reaction of the HF$_2$⁻ anion with In(OH)$_2$(H$_2$O)–PH$_2$ (model compound for InP) that cleaves the In–P linkage in water, 3 additional explicit water molecules, 1 M etchant, pathway in which the metal first binds the incoming group; r2SCAN-D4/SMD//B3LYP-D4 (remark: this method missed its lab check; the change with temperature is unreliable; the metal has fewer neighbors than in many solids, so may react far more easily than its film; the metal may hold too few waters; ωB97M-V's barriers on metals are below measured ones); log10 of the Eyring rate per bond in s⁻¹ (80 °C, 1 mol/L of etchant): 2.5
Ir(111), with a quarter layer of O in fcc hollows (2×2), Si atom (in C3H9Si; bonded to 3 C, and to O of the surface) of reacted SiHMe3 (split into C3H9Si (on O) and H (on O)), coverage 0.98 per nm²; r2SCAN+rVV10 (remark: other products may be lower); shortest bond length Si-C: 1.85 Å; longest bond length Si-C: 1.86 Å; bond length Si-O (to the surface): 1.71 Å; height above the adsorbate-free surface's top heavy atom: 2.3 Å
clean TiN(100) surface, tetrakis(dimethylamido)molybdenum adsorbed on a full inhibitor layer of bis(dimethylamino)dimethylsilane (bound by SiMe2(NMe2)2 → SiC4H12N* + C2H6N*; 1.1 per nm²), less one molecule per cell,, at a gas pressure of 10 Pa, in a 1.78 nm² simulation cell; transition-state theory on optB88-vdW//r2SCAN+rVV10 (remark: not checked against measurements; with estimated vibrations); log10 of the equilibrium fractional coverage by the intact molecule, ignoring reactions (250 °C): 0.0
gas-phase reaction MoFCl4 → MoCl4 + F; r2SCAN-D4//PBE0-D3(BJ); bond dissociation enthalpy at 298 K: 348.8 kJ/mol
gaseous LuCl, name: lutetium monochloride; ωB97M-V//ωB97X-D3(BJ) (remark: more diffuse functions might bind the anion more); change in the anion's energy on relaxing from the neutral's geometry: -0.03 eV
wurtzite AlN with Mg on 16.7% of the cation sites and Ta on 8.33% of the cation sites, (0001) film at +3% biaxial strain, one quasi-random Al36Mg8Ta4N48 cell, lowest unconstrained path found for polarization reversal in 48 formula units; r2SCAN+rVV10; volume per cation site (at the transition state): 22.63 Å³; c/a ratio (at the transition state): 1.487; computed band gap (at the transition state): 2.43 eV
indium gallium zinc oxide InGaZnO$_4$ [No. 10], cobalt dopant on a gallium site, Ga and Zn ordered in rows, charge +1, spin 3/2, about Cs symmetry, nucleus: Ga with 5 O at 1.86 to 2.14 Å, 3.32 Å from the atom with the most spin, mean of 2 alike; hybrid DFT (HSE06) (remark: the ground state is unsure; the isotropic part lacks core polarization); principal ⁶⁹Ga hyperfine value (smallest in size): 3.83 MHz; principal ⁶⁹Ga hyperfine value (middle in size): 4.61 MHz; principal ⁶⁹Ga hyperfine value (largest in size): 7.88 MHz
amorphous InGaZnO_x (In/Ga/Zn molar ratio 2/1/2), Zn atom (bonded to 4 O; 2.46 Å from the defect) at interstitial H (charge +1; as a hydroxyl; nearest metals Zn at 2.5 Å, Zn at 2.5 Å, Zn at 2.5 Å, In at 2.6 Å and In at 2.7 Å); HSE06 on r2SCAN geometries (remark: such values missed their lab check; a learned potential made the glass; the structure isn't a minimum in HSE06; the sign means little, as η is near 1); quadrupole coupling C_Q of ⁶⁷Zn: -17.7 MHz
Si-terminated bare CoSi$_2$(111) surface (outermost trilayer Si-Co-Si), surface Co atom (bonded to 7 Si, and to B of the adsorbate; 0.6 Å below the adsorbate-free surface's top heavy atom) beside intact adsorbed BCl3, adsorbed at an areal density of 0.91/nm²; PBEsol ΔSCF on r2SCAN+rVV10 geometries (remark: its lab check passed, but had no case like this; at best metastable, as a reacted form is lower); core-level Co 2p3/2 binding-energy shift (relative to the substrate's own line): 0.34 eV
amorphous SiO$_2$ with 4.1 OH/nm², band of the scissor of CH2 bonded to C and Si (one mode per cell) at the reacting site after the step O-H* + Si(nPr)(OMe)3 → O-Si(nPr)(OMe)2* + MeOH, supercell cross-section 1.5 nm²; DFT (PBEsol) (remark: not checked against measurements; one small patch, and a learned potential made the glass; the product may have lower forms); infrared intensity (per cell, field normal to the surface): 1.8 km/mol
wurtzite ZnO [No. 186], sulfur-tin pair (S$_{O}$–Sn$_{Zn}$), charge +2, C3v symmetry, local vibrational mode: the 2nd highest of 2 found about its light atoms, 2-fold degenerate, in a phonon gap; DFT (r2SCAN) (remark: further local modes may be missing); share of the mode's kinetic energy (on the defect's S): 0.75; share of the mode's kinetic energy (on a Zn 2.29 Å from the defect's S, the highest in share of 3 such): 0.06; share of the mode's kinetic energy (on a Zn 2.29 Å from the defect's S, the 2nd highest in share of 3 such): 0.06; share of the mode's kinetic energy (on a Zn 2.29 Å from the defect's S, the 3rd highest in share of 3 such): 0.06
amorphous ZrO2 on amorphous Al2O3, O atom (bonded to 4 Al at 1.81 to 2.03 Å; 1.6 Å into the amorphous Al2O3 from the interface) in a stack; PBEsol ΔSCF on HSE06 geometries (remark: atoms' shifts narrowly missed their lab check; one small model of the interface; includes this model's interface dipole); core-level O 1s binding-energy shift (relative to the mean line inside the amorphous ZrO2): 0.96 eV; initial-state part of the O 1s shift (relative to the mean line inside the amorphous ZrO2): -0.04 eV; final-state (screening) part of the O 1s shift (relative to the mean line inside the amorphous ZrO2): 1.00 eV
gaseous SnH3Ph⁻, doublet, anion of: trihydrido(phenyl)tin; ωB97X-D3(BJ) (remark: the ion is at best metastable); largest H-Sn-H angle: 167 degrees
amorphous HfO$_2$ with 6.7 OH groups/nm², Cl atom (bonded to Hf of the surface) of reacted Si(nPr)Cl3 (split into C3H7Cl2Si (on O) and Cl (on Hf)), adsorbed at an areal density of 0.84/nm²; HSE06 ΔSCF on r2SCAN+rVV10 geometries (remark: not checked against measurements; one small patch, and a learned potential made the glass; other products may be lower); core-level Cl 2p3/2 binding-energy shift (relative to Cl bonded to Si in gaseous Si(nPr)Cl3): -3.34 eV
gaseous SiCl3(NEtMe), name: trichloro(ethylmethylamino)silane; B2GP-PLYP-D3(BJ)//ωB97X-D3(BJ) (remark: not checked against measurements); vertical ionization energy: 9.03 eV; adiabatic ionization energy: 8.45 eV; adiabatic electron affinity: 0.16 eV; anion vertical detachment energy: 2.35 eV
beta-Ga2O3 [C2/m], C on O's site next to Ge on Ga's site, charge -1, on the O site with 4 Ga at 1.87 to 2.07 Å and the Ga site with 4 O at 1.84 to 1.87 Å, atom: Ge with 3 O at 1.81 to 1.83 Å and 1 C at 1.82 Å, part of the defect; DFT (r2SCAN); Bader charge of Ge (ground state): 2.09 e